Calculated properties

[DFT (PBE)] copper diphosphide [P21/c], Cu-site Zn (ZnCu), 1 in 8: energy of substitution = 0.8 eV
[rev-vdW-DF2] ZrPtS2Se2 [P3m1], Zr-site vanadium, 1 in 4: energy of substitution = 2.5 eV